First-principles data

DFT-LDA predicts that Fe3CoPd3Ni5 [Pmm2] has a magnetic moment per atom of 1.21 μB/atom.
WC predicts that NiZrF6 [Fm-3m] has a magnetic moment per atom of 0.25 μB/atom.
DFT (PBEsol) predicts that BiMnO2S [Fmm2] has a magnetic moment per atom of 0.00 μB/atom.
DFT (PBE) gives FeMn2Ni [P4/mmm] (remark: not the ground state) a magnetic moment per atom of 0.45 μB/atom.
revPBE predicts that Cd2MnO4 [Fmmm] (pressurized to 7.5 GPa) has a magnetic moment per atom of 0.00 μB/atom.
PBE+U predicts that MnNi3Ge2O8 [Pmc21] has a magnetic moment per atom of 0.00 μB/atom.
DFT-LDA predicts that L10 NiFe (initial structure: P4/mmm) has a magnetic moment per atom of 1.50 μB/atom. When Fe0.5Ni0.5 (alloy, Fm-3m) is measured, the saturation moment per atom is 1.56 μB (single crystal, 300 K, disordered, volume magnetization).
optB88-vdW+U gives VCuCl2F [C2/m] a magnetic moment per atom of 0.00 μB/atom.
revPBE gives Mn3InC [Pm-3m] a magnetic moment per atom of 1.25 μB/atom.
r2SCAN meta-GGA predicts that FeCoSn2 [P2/m] has a magnetic moment per atom of 0.81 μB/atom.
r2SCAN meta-GGA gives MnNi2Ge [Fm-3m] (on the lattice of MnNi2Sb) a magnetic moment per atom of 1.19 μB/atom.
r2SCAN meta-GGA gives Ag3Fe2TaO6 [C2/m] a magnetic moment per atom of 0.00 μB/atom.
DFT (PBEsol) gives TiWCN [P3m1] (uniaxial [0001] strain of -2%) a magnetic moment per atom of 0.00 μB/atom.
DFT-LDA gives ilmenite-type CoMnO3 a magnetic moment per atom of 0.00 μB/atom. Experimentally, it has a saturation moment per atom of 0.14 μB (ilmenite, approximate, per formula unit).
DFT-LDA gives MnZnTe2 [R3m] (remark: not the ground state) a magnetic moment per atom of 1.24 μB/atom.
r2SCAN meta-GGA predicts that Li2HgFeF7 [Imma] has a magnetic moment per atom of 0.00 μB/atom.
r2SCAN+rVV10 gives ilmenite-type MnSnO3 [R-3] a magnetic moment per atom of 0.00 μB/atom.
DFT (PBEsol) predicts that CeAlSn [I41md] ((001)-plane biaxial strain: -0.8%) has a magnetic moment per atom of 0.33 μB/atom.
AM05 gives perovskite YCrO3 (alternating spin-up and spin-down (010) planes) a magnetic moment per atom of 0.00 μB/atom.
PBE+U predicts that Co4InFeO7 [P63/mmc] has a magnetic moment per atom of 0.00 μB/atom.
LDA (VWN) predicts that MoNi2Sn [Fm-3m] ((001)-plane biaxial strain: +1%) has a magnetic moment per atom of 0.15 μB/atom.
PBEsol+U predicts that RbKMnF4 [I4mm] has a magnetic moment per atom of 0.71 μB/atom.
DFT-LDA gives MoReS3Te [P3m1] a magnetic moment per atom of 0.00 μB/atom.
DFT (PBEsol) predicts that inverse trirutile Mn2TeO6 [P42/mnm] (-3% uniaxial deformation along [110], cell otherwise fixed) has a magnetic moment per atom of 0.66 μB/atom.